DFT results

BaZn2Ni (R3m, No. 160) by PET-OMat-S (machine-learned potential) → B_0 42 GPa